Calculated properties

We ran rev-vdW-DF2 on SiCl3CH3* dissociation to SiCl2CH3* + Cl* at the (0001) surface of ruthenium and found that its Si-Cl distance in the transition state (breaking bond) is 2.16 Å, its magnitude of the transition state's imaginary frequency (rigid slab) is 102 cm-1, its net Bader charge on the adsorbate in the transition state is -0.09 e and its zero-point correction to the forward barrier is -0.02 eV. We ran rev-vdW-DF2 on the step SiClN(C(CH3)(NCH(CH3)2))(CH(CH3)2)(ad) → SiN(C(CH3)(NCH(CH3)2))(CH(CH3)2)(ad) + Cl(ad) at the Ni-terminated (100) face of δ-phase Ni2Si (axis convention b < a < c) and found that its Si-Cl distance in the transition state (breaking bond) is 2.46 Å, its magnitude of the transition state's imaginary frequency (rigid slab) is 32 cm-1, its net Bader charge on the adsorbate in the transition state is 0.23 e and its zero-point correction to the forward barrier is -0.01 eV. When SiCl2F* → SiClF* + Cl* on the Si-terminated CoSi2(111) surface is calculated with rev-vdW-DF2, the Si-Cl distance in the transition state (breaking bond) is 2.90 Å, the magnitude of the transition state's imaginary frequency (rigid slab) is 62 cm-1, the net Bader charge on the adsorbate in the transition state is -0.51 e and the zero-point correction to the forward barrier is -0.02 eV. When SiCl3OH(a) → SiCl2OH(a) + Cl(a) on the Si-terminated (112) face of the tetragonal polymorph of WSi2 is calculated with rev-vdW-DF2, the Si-Cl distance in the transition state (breaking bond) is 2.24 Å, the magnitude of the transition state's imaginary frequency (rigid slab) is 24 cm-1, the net Bader charge on the adsorbate in the transition state is -0.44 e and the zero-point correction to the forward barrier is -0.01 eV.